Computed values

## a-InGaZnO$_{4}$ at a low density of 5.24 g/cm³, 24 Zn atoms, melt-quench model no. 1, without defects
HSE06 on r2SCAN geometries results
remark: such values missed their lab check; a learned potential made the glass
mean size of the quadrupole coupling C_Q of ⁶⁷Zn (over all): 26.8 MHz
mean size of the quadrupole coupling C_Q of ⁶⁷Zn (over the 3 bonded to 3 O): 50.6 MHz
mean size of the quadrupole coupling C_Q of ⁶⁷Zn (over the 19 bonded to 4 O): 23.8 MHz